Calculated properties

transition-state theory on r²SCAN+rVV10 predicts that the reaction [C4H9S]* + MoCp2H2 → H* + [C4H9S]MoH(C5H5)2 (MoCp2H2 = bis(cyclopentadienyl)dihydridomolybdenum) at a full inhibitor layer of butanethiol (bound by BuSH → C4H9S* + ½ H2; 5.6 per nm²), less one molecule per cell, on bare TiN(100) (1.78 nm² cell, gas at 10 Pa) (remark: not checked against measurements; a higher saddle may lie on the way; from a constrained structure, not a true saddle; other bonds change too; the reference layer relaxed to a lower form; with estimated vibrations) has a log10 of the reverse rate constant in s⁻¹ at 250 °C of 1.0.
transition-state theory on r²SCAN+rVV10 gives the reaction H2 → H* + H* on bare W(110) slab (supercell area 1.13 nm², p_gas = 10 Pa) (remark: this method missed its lab check on barriers) a log10 of the reverse rate constant in s⁻¹ at 250 °C of 2.4 and a log10 of the reaction probability per surface collision at 250 °C of 0.0.
transition-state theory on ωB97M-V//r²SCAN+rVV10 gives the reaction OH* + Si(nBu)(OH)3 → C4H11O3Si* + H2O (Si(nBu)(OH)3 = butyltrihydroxysilane) on a-SiO2 slab with 4.1 surface OH per nm² (supercell area 1.45 nm², p_gas = 10 Pa) (remark: r2SCAN+rVV10 missed its lab check on sticking probabilities; one patch of a glass that a learned potential made; the reference surface relaxed to a lower form; the slab has a lower form; with estimated vibrations) a log10 of the reverse rate constant in s⁻¹ at 250 °C of 4.1 and a log10 of the reaction probability per surface collision at 250 °C of -7.9.
transition-state theory on optB88-vdW//r²SCAN+rVV10 predicts that the reaction MoCl5 → MoCl4* + Cl* at a full inhibitor layer of bis(dimethylamino)dimethylsilane (bound by SiMe2(NMe2)2 → SiC6H17N2* + ½ H2; 2.0 per nm²) on bare Mo(110) slab (supercell area 1.54 nm², p_gas = 10 Pa) (remark: not checked against measurements; from a constrained structure, not a true saddle; other bonds change too; the inhibitors move aside, over an unknown barrier; with estimated vibrations) has a log10 of the reverse rate constant in s⁻¹ at 400 °C of 5.8.
transition-state theory on r²SCAN+rVV10 predicts that the reaction RuO4 → RuO3* + O* at a full inhibitor layer of aniline (bound by aniline → C6H6N* + ½ H2; 5.4 per nm²), less one molecule per cell, on bare Cu(111) (1.48 nm² cell, gas at 10 Pa) (remark: not checked against measurements; from a constrained structure, not a true saddle; the rate leaves out the wait in a deeper state, so may be far too fast; the top may be a constrained point on the way into the layer; with estimated vibrations) has a log10 of the reverse rate constant in s⁻¹ at 250 °C of -12.0 and a log10 of the reaction probability per surface collision at 250 °C of -6.5.
transition-state theory on rev-vdW-DF2//r²SCAN+rVV10 predicts that the reaction [C6H13S]* + RuO4 → [C6H13S]ORuO3* at a full inhibitor layer of hexanethiol (bound by HexSH → C6H13S* + ½ H2; 5.7 per nm²) on bare Ru(0001) slab (supercell area 1.57 nm², p_gas = 10 Pa) (remark: not checked against measurements; each molecule is taken to wait as the bound ion; from a constrained structure, not a true saddle; the top may be a constrained point on the way into the layer; with estimated vibrations) has a log10 of the reverse rate constant in s⁻¹ at 250 °C of 0.0 and a log10 of the reaction probability per surface collision at 250 °C of -5.4.
transition-state theory on ωB97M-V//r²SCAN+rVV10 predicts that the reaction O-H* + HfCpCl3 → O-HfCl3* + CpH (HfCpCl3 = trichloro(cyclopentadienyl)hafnium) at a full inhibitor layer of bis(dimethylamino)dimethylsilane (bound by SiMe2(NMe2)2 + H* → SiC4H12N* + C2H7N; 1.7 per nm²), less one molecule per cell, on amorphous HfO2 with 6.7 OH per nm² (1.19 nm² cell, gas at 10 Pa) (remark: not checked against measurements; a higher saddle may lie on the way; an unconfirmed saddle; includes a rearrangement of the surface; one patch of a glass that a learned potential made; other bonds change too; with estimated vibrations) has a log10 of the reverse rate constant in s⁻¹ at 250 °C of 6.2.
transition-state theory on optB88-vdW//r²SCAN+rVV10 predicts that the reaction O-H* + InCp → O-In* + CpH (InCp = (cyclopentadienyl)indium) on a-Al2O3 slab with 7.2 surface OH per nm² (supercell area 1.11 nm², p_gas = 10 Pa) (remark: r2SCAN+rVV10 missed its lab check on sticking probabilities; one patch of a glass that a learned potential made; the slab has a lower form) has a log10 of the reverse rate constant in s⁻¹ at 250 °C of 6.5 and a log10 of the reaction probability per surface collision at 250 °C of -0.8.
transition-state theory on r²SCAN+rVV10 gives the reaction MoO2Cl2 → MoO2Cl* + Cl* at a full inhibitor layer of aniline (bound by aniline → aniline*; 1.8 per nm²) on bare Pt(111) slab (supercell area 1.67 nm², p_gas = 10 Pa) (remark: not checked against measurements; an unconfirmed saddle; with estimated vibrations) a log10 of the reverse rate constant in s⁻¹ at 400 °C of 10.7 and a log10(r_fwd / s⁻¹) per site at 400 °C, reverse reaction neglected of 4.2.
transition-state theory on ωB97M-V//r²SCAN+rVV10 predicts that the reaction [C2H3O2]* + MoO2Cl2 → Cl* + [C2H3O2]MoO2Cl* at a full inhibitor layer of acetic acid (bound by AcOH + OH* → C2H3O2* + H2O; 3.9 per nm²) on amorphous Ta2O5 with 4.7 OH per nm² (1.27 nm² cell, gas at 10 Pa) (remark: not checked against measurements; a lower path may exist; from a constrained structure, not a true saddle; in the adsorbed product the ligand only bridges to the surface; one patch of a glass that a learned potential made; the reference layer relaxed to a lower form; the slab has a lower form; the top may be a constrained point on the way into the layer; with estimated vibrations) has a log10 of the reverse rate constant in s⁻¹ at 400 °C of 10.3.
transition-state theory on rev-vdW-DF2//r²SCAN+rVV10 predicts that the reaction O-H* + Ru(EtCp)(dmpd) → O-Ru(EtCp)* + Hdmpd (Ru(EtCp)(dmpd) = (2,4-dimethylpentadienyl)(ethylcyclopentadienyl)ruthenium) on Cu2O(100) with 5.6 bridging OH per nm² (a model of copper's native oxide) (1.43 nm² cell, gas at 10 Pa) (remark: this method missed its lab check on sticking probabilities; the saddle may be that of another motion) has a log10 of the reverse rate constant in s⁻¹ at 250 °C of 8.1 and a log10 of the reaction probability per surface collision at 250 °C of -9.7.